Calculated properties

gaseous RuMe2, name: dimethylruthenium by binary-encounter-Bethe (BEB) theory on Hartree-Fock orbitals with an ωB97M-V threshold (remark: not checked against measurements; Hartree-Fock's electronic state may differ from DFT's) -> electron-impact TICS at 50 eV 11.9 Å², electron-impact TICS at 70 eV 12.4 Å², electron-impact TICS at 100 eV 12.0 Å², electron-impact TICS at 200 eV 9.54 Å², electron-impact TICS at 500 eV 5.63 Å², electron-impact TICS at 1000 eV 3.42 Å²
gaseous MoCl(OEt), name: chloro(ethoxo)molybdenum by binary-encounter-Bethe (BEB) theory on Hartree-Fock orbitals with an ωB97M-V threshold (remark: not checked against measurements; Hartree-Fock's electronic state may differ from DFT's) -> electron-impact TICS at 50 eV 13.7 Å², electron-impact TICS at 70 eV 14.6 Å², electron-impact TICS at 100 eV 14.4 Å², electron-impact TICS at 200 eV 11.6 Å², electron-impact TICS at 500 eV 6.87 Å², electron-impact TICS at 1000 eV 4.18 Å²